amorphous silicon oxycarbide with 9% C and no H (modelled as Si42C10O64), reaction Si-O + H2S → Si-SH + H-O of one molecule with one Si-O bond, at one 1.66 Å bond picked as typical, with the attacked Si bonded to 3 O and 1 C, and the leaving O to 2 Si at an angle of 129° to the bond | transition-state theory on r2SCAN+rVV10 (remark: not checked against measurements; the glass is a bond-switching model; may be several orders of magnitude too high; rough, as the saddle's unstable mode wasn't resolved; a higher saddle may lie on the way; no tunnelling or back reaction) | log10(k/s⁻¹) at 25 °C, with the molecule already next to the bond: -38.4 | log10(r/s⁻¹) for the per-bond rate r at 25 °C and an equilibrium gas pressure of 1 bar: -38.7
Si28B6P4O75 glass (a borophosphosilicate with Si, B and P in the atomic proportions 14:3:2), reaction B-O + H2S → B-SH + H-O of one molecule with one B-O bond, B–O scission at a site chosen as representative, 1.38 Å bond, target B bound to 3 O, leaving-group O shared by 1 B and 1 P with a bridging angle of 142° | transition-state theory on r2SCAN+rVV10 (remark: not checked against measurements; the glass is a bond-switching model; may be several orders of magnitude too high; no tunnelling or back reaction) | log10(k/s⁻¹) at 25 °C, with the molecule already next to the bond: -19.4 | log10(r/s⁻¹) for the per-bond rate r at 25 °C and an equilibrium gas pressure of 1 bar: -25.7
amorphous WO3, reaction W-O + HF → W-F + H-O of one molecule with one W-O bond, at one 1.94 Å bond picked as typical, with the attacked W bonded to 6 O, and the leaving O to 2 W at an angle of 121° to the bond | transition-state theory on r2SCAN+rVV10 (remark: not checked against measurements; a learned potential made the glass; its cells are open ones, with large voids; the search is unsure in glasses with a metal; the attacked bond doesn't fully break; no tunnelling or back reaction) | log10(k/s⁻¹) at 400 °C, with the molecule already next to the bond: 4.8 | log10(r/s⁻¹) for the per-bond rate r at 400 °C and an equilibrium gas pressure of 1 bar: 0.8 | log10(k/s⁻¹) at 900 °C, with the molecule already next to the bond: 7.6 | log10(r/s⁻¹) for the per-bond rate r at 900 °C and an equilibrium gas pressure of 1 bar: 2.8
inward diffusion of H at the TiN(100) surface, 1.4 H atoms/nm², from its most stable site up to 2.15 Å deep to that 2.15 to 4.3 Å deep, no tunneling | RPBE + harmonic transition-state theory on rescaled rev-vdW-DF2 geometries and vibrations (remark: not checked against measurements) | rate constant at 200 °C expressed as log₁₀(k/s⁻¹): 1.9 | rate constant at 300 °C expressed as log₁₀(k/s⁻¹): 3.9 | rate constant at 400 °C expressed as log₁₀(k/s⁻¹): 5.3